Q: What does HSE06 hybrid DFT give for Al at the Zr position (Al$_{\mathrm{Zr}}$) in zirconium molybdate (C2/m)?
A: The transition level above valence band (+3/+2) is 1.12 eV, the transition level below conduction band (+3/+2) is 3.31 eV, the transition level above valence band (+2/-1) is 1.26 eV and the transition level below conduction band (+2/-1) is 3.17 eV.

Q: What does r2SCAN meta-GGA give for a randomly substituted solid solution of Cr$_{0.75}$V$_{2.25}$Ge (Pm$\bar{3}$n)?
A: The volume is 13 Å³ per atom.